DFT results

Compound	Space group	Case	Method	Remark	Result
LaAgSi2	Cmcm	(131) surface	PBEsol	-	surface energy σ 1.10 J m⁻²
orthorhombic B3ScW	Cmcm	(111) facet	r2SCAN	-	surface energy σ 2.73 J m⁻²
tetragonal Be2GeN4Si	I-4	-	a search for surface states (r2SCAN)	may differ on a face or cut of like energy	calculated extension of empty surface states into the gap from the conduction band edge 0.94 eV; calculated band gap narrowing due to occupied surface states 0.58 eV; calculated total in-gap energy width of surface states 1.52 eV
hexagonal Os3W	P63/mmc	(0001) facet	RPBE	on (0001), next to Os and W	dissociation barrier of adsorbed N2 (RPBE) 1.47 eV; dissociative adsorption barrier of gas-phase N2 (RPBE) 1.18 eV; dissociative chemisorption energy of N2 with fragments on neighbouring sites at the RPBE level 0.14 eV; RPBE transition-state energy for N2 dissociation 1.176 eV
monoclinic divanadium pentoxide (V2O5)	C2/m	Si_{V} defect	r2SCAN+rVV10, against HSE06's band edges	-	trap depth of the deepest defect level, relative to the nearest band edge 1.51 eV; donor level below the CBM 1.63 eV; E_A − E_V of the dopant 1.85 eV
KPN2	I-42d	-	r2SCAN+rVV10	-	theoretical density 3.32 g/cm³; energy relative to the most stable decomposition products -84 meV atom⁻¹; E_coh 4.29 eV per atom
rhombohedral Cu16Gd15O48Y	R3	-	HSE06	the magnetic order is undecided	net magnetization 0.09 Bohr magnetons per atom
hexagonal AlC3Ti4	P63/mmc	Ge_{i} defect	r2SCAN	-	Ge–host binding energy for a single guest atom -0.44 eV; relaxation volume Ω_rel of an interstitial germanium atom 7.3 Å3; total magnetic moment of the cell with one extra Ge atom relative to the pristine cell 0.00 μ_B